| Formula | Symmetry | Case | Method | Result |
|---|---|---|---|---|
| RuTlOCl₄ | - | atomically thin sheet | r2SCAN+SOC | work function Φ 6.83 eV |
| trigonal francium thorium iodide (Fr₂ThI₆) | #164 | (0001) facet, 13.7 Å film | HSE | electron affinity 2.34 eV |